| Crystal | Symmetry | System | Functional | Remark | Result |
|---|---|---|---|---|---|
| hexagonal Ni3SiZr2 | P63/mmc | (10-10)-oriented surface | DFT-r2SCAN | - | adsorption energy of intact H2O (r²SCAN) -1.15 eV |
| α-titanium monoxide | C2/m | - | DFT-r2SCAN | the magnetic order is undecided | highest magnetic moment on any atom 0.23 μ_B; μ_0M_s 0.00 T; magnitude of the spin polarisation of the Fermi-level density of states 0.00 %; energy of the lowest non-ferromagnetic order relative to the ferromagnetic state -2.5 meV per magnetic atom |